Q: What does DFT (r2SCAN) give for neutral V_{Ag} in Sr₄Ag (space group Pm3̄m, No. 221) (35-atom host supercell)?
A: The density of states within about 0.4 eV of the Fermi level is 1.031 states/eV per atom.